Calculated properties

crystal	space group	case	theory	remark	result
ZrBr	R-3m	-	r2SCAN + SOC	The undoped crystal's own electrons and holes change the coefficient by 10 μV/K or more up to 10²⁰ per cm³ at 300 K, up to 10²⁰ at 600 K and up to 10²⁰ at 900 K, and the second set's often at heavier doping and lower temperature too. Those values, of which some even have their sign reversed, hang on the gap, and on giving electrons and holes the same relaxation time. r2SCAN usually makes a gap too narrow. HSE06 gives these bands a gap of 0.13 eV	thermoelectric power of the undoped crystal at 300 K 10 μV/K
VPd$_3$	P6$_3$/mmc	-	r2SCAN + SOC	-	magnetic anisotropy energy density 0.57 MJ/m³; magnetocrystalline anisotropy (MCA) 0.21 meV per magnetic atom
Lu3Ga5O12	Ia-3d	at 300 K	DFT (r2SCAN)	-	phonon frequency at which cumulative κ$_{lat}$ reaches 50% of the total 45 1/cm; phonon frequency at which cumulative κ$_{lat}$ reaches 90% of the total 102 1/cm
rutile GeO$_2$	-	vacant Ge site	r2SCAN with HSE06 band edges	-	charge-state transition level (3-/4-) referenced to the VBM 2.50 eV; charge-state transition level (3-/4-) under the CBM 1.24 eV
La2Mg4FeCu	Amm2	-	r2SCAN + SOC	-	magnetic anisotropy energy density 0.16 MJ/m³; magnetocrystalline anisotropy (MCA) 0.19 meV per magnetic atom
chalcopyrite ZnSnN$_2$	-	Sb substitutional on Sn, in equilibrium with the phases into which the crystal would decompose	r2SCAN with HSE06 band edges	further charges may be stable	defect formation energy E^f for a mid-gap Fermi level 0.08 eV
Zr3NiIrPtAl3	P-6	193Ir Mössbauer spectrum	DFT (r2SCAN)	-	Ir quadrupole splitting 7.58 mm/s; iridium electric field gradient (V$_{zz}$) 49.1 ×10²¹ V/m²; η of the EFG at Ir 0.00
CaMnO$_3$	I4/mcm	-	r2SCAN + SOC	-	Mn orbital magnetic moment (spin quantization axis along [1 $\bar{1}$ 0]) -0.016 Bohr magnetons; Mn orbital magnetic moment (spin quantization axis along [110]) -0.015 Bohr magnetons
SrCa2Ge	Cmcm	-	DFT (r2SCAN)	-	Sr 4d contribution to N(E$_F$) in states per eV per Sr atom 0.24; Ca 3d contribution to N(E$_F$) in states per eV per Ca atom 0.14; Ge 4s contribution to N(E$_F$) in states per eV per Ge atom 0.003; Ge 4p contribution to N(E$_F$) in states per eV per Ge atom 0.13
NaAlP2S6	Fdd2	-	DFT (r2SCAN)	-	RMS atomic displacement (P, a axis, 298 K) 0.118 Å; √⟨u_b²⟩ of P at 298 K 0.104 Å; 298 K rms displacement ⟨u_c²⟩^(1/2) of phosphorus atoms 0.095 Å; RMS atomic displacement (S, a axis, 298 K) 0.132 Å; √⟨u_b²⟩ of S at 298 K 0.120 Å; 298 K rms displacement ⟨u_c²⟩^(1/2) of sulfur atoms 0.114 Å
Sr$_3$Ag	P4/mmm	-	DFT (r2SCAN)	-	N(E$_F$) 0.55 per eV per atom; unrenormalised electronic heat capacity coefficient 5.24 mJ/(mol K²)
HgH$_2$F$_3$	P2$_1$/m	-	r2SCAN+rVV10	-	mercury electric field gradient (V$_{zz}$) -26.6 ×10²¹ V/m²; η of the EFG at Hg 0.68; magnitude of e²qQ/h at the Hg site 249 MHz; highest-frequency Hg NQR line 134 MHz
Cs$_5$PtSb$_2$	R$\bar{3}$m	-	r2SCAN+rVV10	-	platinum electric field gradient (V$_{zz}$) -35.7 ×10²¹ V/m²; η of the EFG at Pt 0.00
Rb$_3$Hg$_2$Br$_5$Cl$_2$	I4/mmm	-	r2SCAN+rVV10	-	mercury electric field gradient (V$_{zz}$) -7.20 ×10²¹ V/m²; η of the EFG at Hg 0.00; magnitude of e²qQ/h at the Hg site 67.4 MHz; highest-frequency Hg NQR line 33.7 MHz
SC16 GaAs	-	-	HSE06 + SOC	-	intrinsic Seebeck coefficient at 300 K with DOS scattering -37 μV/K; intrinsic Seebeck coefficient at 900 K with DOS scattering -26 μV/K
BaLaCuO4	I4mm	-	DFT (r2SCAN)	-	√⟨u²⟩ per Cartesian component for Ba at 0 K 0.033 Å; √⟨u²⟩ per Cartesian component for La at 0 K 0.033 Å; √⟨u²⟩ per Cartesian component for Cu at 0 K 0.037 Å; √⟨u²⟩ per Cartesian component for O at 0 K 0.061 Å